Formula	System	Theory	Remark	Solute binding energy relative to a substitutional site in bulk Au, negative if bound [eV]
Tl segregated at the Σ7 (321)[-111] symmetric tilt grain boundary in fcc Au	substituting for Au 2.0 Å from the boundary plane, one solute atom per 0.95 nm²	r2SCAN	this method missed its lab check	-0.36